First-principles data

We ran r2SCAN+rVV10 on Na2CaPuSe4 (P2/m) and found that its calcium electric field gradient (Vzz) is 0.65 ×10²¹ V/m², its EFG asymmetry (Ca) is 0.32, its modulus of the calcium nuclear quadrupole coupling e²Qq/h is 0.641 MHz and its max. NQR freq. (Ca) is 0.136 MHz. We ran r2SCAN on rhombohedral Mg3 Np1 O6 (R-3) and found that its size of the spin moment per neptunium atom with spin-orbit interaction included is 0.94 Bohr magnetons. When triclinic Ag2 Mg13 (P-1) is calculated with r2SCAN, the ωp is 6.23 eV, the rms band velocity at the Fermi level is 9.72 ×10⁵ m/s, the ρλ is 13.0 ×10⁻¹⁶ Ω m², the ωp,min is 5.81 eV, the maximum plasma frequency is 6.54 eV and the resistivity scaling figure of merit ρλ for the best axis is 12.0 ×10⁻¹⁶ Ω m². When tetragonal Nb2 Ru1 Ta1 (P4/mmm) is calculated with r2SCAN, the ωp is 5.72 eV, the rms band velocity at the Fermi level is 6.83 ×10⁵ m/s, the ρλ is 10.8 ×10⁻¹⁶ Ω m², the ωp,min is 5.49 eV, the maximum plasma frequency is 5.83 eV and the resistivity scaling figure of merit ρλ for the best axis is 10.3 ×10⁻¹⁶ Ω m². When tetragonal Al1 Nb2 (P4_2/mnm) is calculated with r2SCAN, the average Bader charge of Nb is 0.15 e and the average Bader charge of Al is -0.31 e. When tetragonal Au1 Mn1 Pd2 (P4/mmm) is calculated with r2SCAN (remark: metallic, and in good metals electrons carry most of the heat), the κe at room temperature (Wiedemann–Franz, PBEsol) is 200 W/m-K, the K/μ is 2.66, the speed of longitudinal sound waves is 4.34 km/s, the transverse elastic wave velocity vt is 2.17 km/s, the mean acoustic wave velocity is 2.44 km/s, the Debye temperature is 291 K and the glass limit of κ_lat is 0.78 W/m-K. When monoclinic Ir1 La8 Pd2 (C2/m) is calculated with r2SCAN, the palladium electric field gradient (Vzz) is 9.05 ×10²¹ V/m², the EFG asymmetry (Pd) is 0.42, the modulus of the palladium nuclear quadrupole coupling e²Qq/h is 144 MHz and the max. NQR freq. (Pd) is 42.0 MHz. We ran r2SCAN on tetragonal In1 Pd4 Zn2 Zr1 (P4/mmm) and found that its ρλ along the worst axis is 17.7 ×10⁻¹⁶ Ω m².